At the DFT (r2SCAN) level, fergusonite CeNbO4 shows an electronic DOS in a window of about ±0.4 eV centered on the Fermi energy of 0.669 states/eV per atom, a near-EF spin polarization of 88.82 % and a largest local magnetic moment (spin contribution) of 0.826 μB.

At the DFT (r2SCAN) level, Se7Si2Y2 [C2/m] shows a B0 of 47 GPa.